DFT results

Task: estimate the r²SCAN result for B-site Ti in cubic boron arsenide (neutral, 1 unpaired electron, Ti relaxed off the site, like an interstitial beside a vacancy) (remark: rough, as its electronic state depends on the k-points).
Answer: distance from Ti to B (the nearest B among the neighbors of Ti and of its starting site) 2.19 Å, stretching force constant between Ti and B (the nearest B among the neighbors of Ti and of its starting site) 5.2 eV/Å², distance from Ti to B (the 2nd to 3rd nearest B among the neighbors of Ti and of its starting site) 2.22 Å, stretching force constant between Ti and B (the 2nd to 3rd nearest B among the neighbors of Ti and of its starting site) 6.2 eV/Å², distance from Ti to As (the 2 nearest As among the neighbors of Ti and of its starting site) 2.41 Å and stretching force constant between Ti and As (the 2 nearest As among the neighbors of Ti and of its starting site) 9.0 eV/Å²